orthorhombic Ge$_{2}$Pt$_{3}$ in Cmcm, orthorhombic, Sc$_{\mathrm{Pt}}$ (10-fold site), 1 of 18 replaced | HSE06 hybrid DFT | density of states within about 0.4 eV of the Fermi level: 0.272 states/eV per atom
LaRhNiSnSb in Cmme | r2SCAN meta-GGA | density of states within about 0.4 eV of the Fermi level: 0.559 states/eV per atom
SmC3O6H3 in R3m | HSE06 hybrid DFT | density of states within about 0.4 eV of the Fermi level: 0.204 states/eV per atom | spin polarisation near the Fermi level: 100 % | largest spin moment on one atom: 4.977 μB
Nb2Cu3Al in P63/mmc, Hf substituting for Nb, 1 in 12 | r2SCAN+rVV10 | density of states within about 0.4 eV of the Fermi level: 0.740 states/eV per atom | spin polarisation near the Fermi level: -38.10 % | net spin moment of the cell: 11.05 μB | largest spin moment on one atom: 0.829 μB
rhombohedral F$_{6}$PdRu in R$\bar{3}$, rhombohedral | DFT (PBEsol) | density of states within about 0.4 eV of the Fermi level: 0.663 states/eV per atom | largest spin moment on one atom: 1.048 μB
trigonal CO$_{2}$Ti$_{6}$ in P$\bar{3}$1m, trigonal, C$_{\mathrm{i}}^{×}$, 27-site supercell | MS-PBEl | density of states within about 0.4 eV of the Fermi level: 0.685 states/eV per atom
hexagonal Ni$_{6}$P$_{4}$Sc in P$\bar{6}$m2, hexagonal, Va$_{\mathrm{P}}^{×}$ (9-fold site), 33-site supercell | HSE06 hybrid DFT | density of states within about 0.4 eV of the Fermi level: 0.315 states/eV per atom
tetragonal AsNi$_{5}$Zr in P4/mmm, tetragonal, Sn$_{\mathrm{As}}$, 1 of 4 replaced | r2SCAN meta-GGA | density of states within about 0.4 eV of the Fermi level: 0.403 states/eV per atom
rhombohedral Rh$_{3}$Sc$_{2}$Sn$_{2}$ in R3m, rhombohedral | r2SCAN+SOC | density of states within about 0.4 eV of the Fermi level: 0.399 states/eV per atom
Ti3Mo2Cu in P4/mmm | MS0 | density of states within about 0.4 eV of the Fermi level: 1.085 states/eV per atom
cubic Al$_{2}$CuRh in Fm$\bar{3}$m, cubic, Va$_{\mathrm{Rh}}^{×}$, 32-site supercell | DFT (PBEsol) | density of states within about 0.4 eV of the Fermi level: 0.378 states/eV per atom
trigonal Ir$_{2}$Ni$_{3}$Ru$_{5}$ in P3m1, trigonal | HSE06 hybrid DFT | density of states within about 0.4 eV of the Fermi level: 0.562 states/eV per atom | spin polarisation near the Fermi level: 2.27 % | largest spin moment on one atom: 1.280 μB
monoclinic GeSi$_{5}$W$_{10}$ in C2, monoclinic | r2SCAN meta-GGA | density of states within about 0.4 eV of the Fermi level: 0.541 states/eV per atom
TaNbRu4Rh2 in Pmm2, Au substituting for Ru (site 4 of 4), 1 in 16 | HSE06 hybrid DFT | density of states within about 0.4 eV of the Fermi level: 0.636 states/eV per atom
tetragonal B$_{2}$CaCo$_{2}$N in I4/mmm, tetragonal, Se$_{\mathrm{N}}$, 1 of 5 replaced | MVS | density of states within about 0.4 eV of the Fermi level: 0.520 states/eV per atom | spin polarisation near the Fermi level: -58.82 % | net spin moment of the cell: 3.131 μB | largest spin moment on one atom: 0.967 μB
hexagonal Hf$_{2}$YZn$_{6}$ in P6/mmm, hexagonal, Y$_{\mathrm{Zn}}^{×}$, 27-site supercell | DFT (PBEsol) | density of states within about 0.4 eV of the Fermi level: 0.560 states/eV per atom
tetragonal AlCuGa$_{2}$Sr in I$\bar{4}$m2, tetragonal, Ni$_{\mathrm{Cu}}$, 1 of 5 replaced | HSE06 hybrid DFT | density of states within about 0.4 eV of the Fermi level: 0.338 states/eV per atom
hexagonal MoS$_{3}$TeV in P$\bar{6}$m2, hexagonal, W$_{\mathrm{Mo}}$ (next to 6 S), 1 of 6 replaced | HSE06+D3(BJ) | density of states within about 0.4 eV of the Fermi level: 0.141 states/eV per atom | spin polarisation near the Fermi level: 31.52 % | net spin moment of the cell: 6.548 μB | largest spin moment on one atom: 1.206 μB
WC-type zirconium monotelluride | HISS | density of states within about 0.4 eV of the Fermi level: 0.141 states/eV per atom
B2 RuTi, La$_{\mathrm{Ti}}$, dopant: La, 25% | WC | density of states within about 0.4 eV of the Fermi level: 0.575 states/eV per atom
L12 Rh$_{3}$Ti, Cr$_{\mathrm{Ti}}$, 1 of 8 replaced | DFT (PBEsol) | density of states within about 0.4 eV of the Fermi level: 0.842 states/eV per atom
CaZnIn in Pnma | DFT (PBEsol) | density of states within about 0.4 eV of the Fermi level: 0.422 states/eV per atom
cubic GaNi$_{4}$Zr in F$\bar{4}$3m, cubic, Va$_{\mathrm{Zr}}^{×}$, 24-site supercell | r2SCAN meta-GGA | density of states within about 0.4 eV of the Fermi level: 0.760 states/eV per atom
tetragonal Ag$_{4}$Pt$_{5}$ in I4/mmm, tetragonal | r2SCAN meta-GGA | density of states within about 0.4 eV of the Fermi level: 0.677 states/eV per atom